Simulation summary

We ran r2SCAN+rVV10 on Na2ScInO4 [R-3m] and found that its total magnetic moment per atom is 0.00 μB/atom. When Pd2P3S [P-1] is calculated with r2SCAN, the total magnetic moment per atom is 0.00 μB/atom. We ran PBEsol on AgB2 [P-6m2] and found that its total magnetic moment per atom is 0.00 μB/atom. When Cs2LiAlCl6 [Fm-3m] is calculated with HSE06, the total magnetic moment per atom is 0.00 μB/atom. When As4SeS4 [C2/c] is calculated with r2SCAN, the total magnetic moment per atom is 0.00 μB/atom. When Ba2ZnI2Cl4 [Fmm2] is calculated with r2SCAN+rVV10, the total magnetic moment per atom is 0.00 μB/atom. When TlBH4 [Cmcm] is calculated with r2SCAN, the total magnetic moment per atom is 0.00 μB/atom. When CaYN3 [Cm] is calculated with r2SCAN, the total magnetic moment per atom is 0.00 μB/atom. When Cs2Ni3S4 [Fmmm] is calculated with r2SCAN, the total magnetic moment per atom is 0.00 μB/atom. We ran r2SCAN on LuNbN2 [P63/mmc] and found that its total magnetic moment per atom is 0.00 μB/atom. We ran r2SCAN+rVV10 on Tl6TeS2 [P31m] and found that its total magnetic moment per atom is 0.00 μB/atom. We ran r2SCAN on Mg2Pd9Pb [I4mm] and found that its total magnetic moment per atom is 0.00 μB/atom. When HgWO4 [C2/c] is calculated with r2SCAN+D4, the total magnetic moment per atom is 0.00 μB/atom. When ScPtP [Pnma] is calculated with r2SCAN, the total magnetic moment per atom is 0.00 μB/atom. When CaPb2As2 [R-3m] is calculated with rev-vdW-DF2, the total magnetic moment per atom is 0.00 μB/atom. When KAgI2 [C2/c] is calculated with r2SCAN+rVV10, the total magnetic moment per atom is 0.00 μB/atom. When Zn2Sb3Br [C2/c] is calculated with HSE06, the total magnetic moment per atom is 0.00 μB/atom. We ran HSE06 on CsAlMo2O8 [P-3m1] and found that its total magnetic moment per atom is 0.00 μB/atom. We ran PBEsol on Ti3Sb [Pm-3n] and found that its total magnetic moment per atom is 0.00 μB/atom. We ran HSE06 on titanite-type CaAlTaO5 and found that its total magnetic moment per atom is 0.00 μB/atom. We ran r2SCAN+rVV10 on K3Be4(P3O10)(PO4)2 [P21212] and found that its total magnetic moment per atom is 0.00 μB/atom. When Ag2TeO3 [Cm] is calculated with r2SCAN, the total magnetic moment per atom is 0.00 μB/atom. When Cs2Ag3BH4 [P3] is calculated with r2SCAN+rVV10, the total magnetic moment per atom is 0.00 μB/atom. We ran r2SCAN on Ta2CrRu [Fm-3m] and found that its total magnetic moment per atom is 0.00 μB/atom. We ran r2SCAN on Hf3TiO8 [P2] and found that its total magnetic moment per atom is 0.00 μB/atom. When NaBe2F5 [C2] is calculated with r2SCAN+rVV10, the total magnetic moment per atom is 0.00 μB/atom. When KNbO3 [Pnma] is calculated with r2SCAN, the total magnetic moment per atom is 0.00 μB/atom. When half-Heusler MgPtSn is calculated with r2SCAN+rVV10, the total magnetic moment per atom is 0.00 μB/atom. We ran r2SCAN+rVV10 on Ge2N3H [Cmc21] and found that its total magnetic moment per atom is 0.00 μB/atom. When HfReSi [P-62m] is calculated with rev-vdW-DF2, the total magnetic moment per atom is 0.00 μB/atom. We ran r2SCAN on tetragonal MnCuAs and found that its total magnetic moment per atom is 0.00 μB/atom. When BaAu5 [P6/mmm] is calculated with r2SCAN, the total magnetic moment per atom is 0.00 μB/atom.